| crystal | symmetry | case | functional | result | observed |
|---|---|---|---|---|---|
| ZrHfBa2O6 | Fm-3m, No. 225 | -2% biaxial strain parallel to (001) | BEEF-vdW | lowest optical phonon at the zone centre (negative if imaginary) -77.75 cm⁻¹ | - |
| Sn2Cu2Zr | I4/mmm, No. 139 | - | PBEsol | lowest optical phonon at the zone centre (negative if imaginary) 48.18 cm⁻¹ | - |
| Zn2SrP2 | I4/mmm, No. 139 | - | MACE-MPA-0 (machine-learned potential) | lowest optical phonon at the zone centre (negative if imaginary) 62.98 cm⁻¹ | - |
| BiRhHf | F-43m, No. 216 | - | PBEsol | lowest optical phonon at the zone centre (negative if imaginary) 137.3 cm⁻¹ | - |
| AgAuSc | I4mm, No. 107 | -1% uniaxial deformation along [110] | PBEsol | lowest optical phonon at the zone centre (negative if imaginary) 113.5 cm⁻¹ | - |
| wurtzite InP | P63mc, No. 186 | -2.4% strain along [11-20], no Poisson relaxation | r2SCAN | lowest optical phonon at the zone centre (negative if imaginary) 51.57 cm⁻¹ | - |
| Al2Pd4TiSc | P4/mmm, No. 123 | - | PBEsol | lowest optical phonon at the zone centre (negative if imaginary) 81.11 cm⁻¹ | - |
| Cs2AuCl | P4/mmm | - | BEEF-vdW | lowest optical phonon at the zone centre (negative if imaginary) 32.51 cm⁻¹ | - |
| Co4AlTa | F-43m, No. 216 | - | PET-OMat-S (machine-learned potential) | lowest optical phonon at the zone centre (negative if imaginary) 29.10 cm⁻¹ | - |
| ordered Cd0.5Zn0.5Se | Cm, No. 8 | - | PET-OMAD-S (machine-learned potential) | lowest optical phonon at the zone centre (negative if imaginary) 36.94 cm⁻¹ | - |
| wurtz-stannite GaCd2AgS4 | - | - | PBEsol | lowest optical phonon at the zone centre (negative if imaginary) 37.86 cm⁻¹ | - |
| CuNiIr | P3m1, No. 156 | in the CoNiCu lattice | PBEsol | lowest optical phonon at the zone centre (negative if imaginary) 119.8 cm⁻¹ | - |
| Al2GeS | I-42d | -1.5% biaxial strain in the (110) plane | HSE06 | lowest optical phonon at the zone centre (negative if imaginary) 97.42 cm⁻¹ | - |
| CuCd2Ti6 | Fmmm, No. 69 | +0.75% uniaxial deformation along [010] | r2SCAN | lowest optical phonon at the zone centre (negative if imaginary) 85.87 cm⁻¹ | - |
| cubic BaF2 | - | initial structure: fluorite | PBEsol | lowest optical phonon at the zone centre (negative if imaginary) 180.3 cm⁻¹; mean lattice thermal conductivity at 300 K 6.268 W/(m K); mean lattice thermal conductivity at 300 K with a single isotope of each element 6.281 W/(m K) | thermal conductivity = 11.7 W/(m K) (cubic, 286 K) |
| BiPdBaO6 | P312, No. 149 | in the BaPdSbO6 lattice | r2SCAN | lowest optical phonon at the zone centre (negative if imaginary) 91.31 cm⁻¹ | - |